First-principles data

Within rev-vdW-DF2, triclinic Au2CoF12Fe (P-1) is found to have a max. atomic spin moment ms of 3.759 μ_B and an enthalpy of mixing ΔH_mix from the P-1 end members AuCoF6 and AuFeF6 of 2.533 meV/atom.
Ti2Nb3N5 (I4/mmm) was studied in DFT (PBEsol), where its K0 equals 320 GPa.
A slab cut parallel to the (100) plane of Ag2InMg2 (approximately 8 Å thick, indexed in the ordered unit cell, with Cu on the outermost Ag sites) was studied in r2SCAN meta-GGA, where its WF equals 3.84 eV.
Within optPBE-vdW, triclinic Au3Ba4 (P-1) (remark: doubtful: it includes the strain energy of another functional's geometry) is found to have a formation energy from the elements of -0.71 eV atom⁻¹.
hexagonal B15CSc8 (P-6m2) was studied in HISS, where its N(E) within ~0.4 eV of EF equals 0.208 states/eV per atom.
A slab cut parallel to the (110) plane of As2Cs2Ga2O (approximately 8 Å thick, indexed in the ordered unit cell, with K on the outermost Cs sites) was studied in DFT-LDA, where its calculated energy gap equals 1.04 eV.
A La_Sr^0 center in tetragonal InLa2NSr (P4/mmm) (30 atoms per supercell, pure elements as reference) was studied in HSE06 hybrid DFT (remark: doubtful: it includes the strain energy of another functional's geometry), where its E_f equals -0.76 eV.
tetragonal CoFe12NiPt2 (I4/mmm) was studied in EAM (force field), where its VRH shear modulus G equals 81.91 GPa, its Young's modulus E in the Hill approximation equals 216.3 GPa, its Γ-point frequency of the computational cell's topmost phonon branch equals 322.8 cm⁻¹, its enthalpy of mixing ΔH_mix from the P4/mmm end members Fe6CoPt and Fe6NiPt equals 0.001 meV/atom, its Poisson's ratio (Hill) equals 0.320 and its aggregate compressional wave velocity VP equals 5.402 km s⁻¹.
An In_Sc^0 center in rhombohedral InScSe2 (R-3m) (28 atoms per supercell) was studied in r2SCAN meta-GGA, where its calculated HOMO-LUMO energy gap ΔEHL equals 0.000 eV.
Within r2SCAN meta-GGA, orthorhombic PbSc (Pnma) is found to have a N(E) within ~0.4 eV of EF of 0.634 states/eV per atom.
Within HSE06 hybrid DFT, orthorhombic Ni2PdV4 (Cmmm) is found to have a calculated energy gap of 0.00 eV.
Within DFT (PBEsol), a Sb_Se center (site 1 of 3) in hexagonal AgLa3Se7Si (P63) (1 in every 28 substituted) is found to have a total spin magnetic moment of the cell of 1 μ_B and a max. atomic spin moment ms of 0.204 μ_B.
Within OFR2, Co5Ni (P-62m) is found to have a N(E) within ~0.4 eV of EF of 0.847 states/eV per atom, a spin polarization near EF of -62.33 % and a max. atomic spin moment ms of 1.668 μ_B.
alpha-cristobalite beryllium fluoride(001) (9.9 Å thick film) was studied in WC, where its VBM depth below vacuum equals 8.56 eV.
Within HSE06 hybrid DFT, a V_Zr^0 center in a sheet of Br2S2Zr (30 atoms per supercell) is found to have an E_vac − E_CBM of 6.26 eV.
trigonal BGa3N3P(11-20) (P3m1) (6.4 Å thick film) was studied in r2SCAN+rVV10, where its E_vac − E_CBM equals 3.90 eV.
Within r2SCAN meta-GGA, tetragonal AgInSn2(110) (P4/mmm) (9.3 Å thick film) (remark: doubtful) is found to have a WF of 4.11 eV.
rhombohedral ordered Mg0.25Cd0.75S0.5Se0.5(11-20) (R3m) (8.4 Å thick film) was studied in r2SCAN+D3(BJ)-ATM, where its VBM depth below vacuum equals 6.16 eV.
Within BEEF-vdW, a neutral Ti-on-Zr antisite (site 2 of 2) in Zr2TiSn2Se10 (P3m1) (45-atom cell, from the pure elements) (remark: doubtful: it includes the strain energy of another functional's geometry) is found to have an E_f of 0.80 eV.
Within r2SCAN meta-GGA, orthorhombic Co2CuPt2(010) (Imm2) (5.4 Å thick film) is found to have a surface formation energy of 1.98 J m⁻².
Within HSE06 hybrid DFT, the (010) facet of monoclinic KTaO3 (potassium tantalum oxide) (C2/c) (10.6 Å thick film) is found to have a surface formation energy of 0.60 J m⁻².
Within GW (G0W0@r2SCAN), a V_Se^0 center (site 2 of 3) in monoclinic ordered PbS0.2Se0.6Te0.2 (Cm) (30 atoms per supercell) is found to have a calculated widest gap in the density of states around EF of 0.626 eV and a calculated HOMO-LUMO energy gap ΔEHL of 0.626 eV.
Within r2SCAN meta-GGA, orthorhombic Mg2Pb3SSe3Te (Imm2) (remark: doubtful: the cell and its end members may not have kept one structure) is found to have an enthalpy of mixing ΔH_mix from the Imm2 end members Mg2Pb3Se3Te2 and Mg2Pb3Se3S2 of 8.635 meV/atom.
The (100) surface of GaAl4P4As (Imm2) (5.8 Å film) was studied in r2SCAN+D3(BJ), where its calculated energy gap equals 0.63 eV.